1. MnNiTi₂O₆ (manganese nickel titanium oxide) (R3): PET-OMat-S (machine-learned potential) (remark: not the ground state) energy of mixing from NiTiO3 and MnTiO3 in the R-3 structure 2.882 meV/atom